Task: estimate the r2SCAN+rVV10 result for monoclinic GeIrSe₄ [C2/m, No. 12].
Answer: 4s-projected local density of states at the Fermi level per eV per germanium atom 0.016, 4p-projected local density of states at the Fermi level per eV per germanium atom 0.077, 5d-projected local density of states at the Fermi level per eV per iridium atom 1.11 and 4p-projected local density of states at the Fermi level per eV per selenium atom 0.84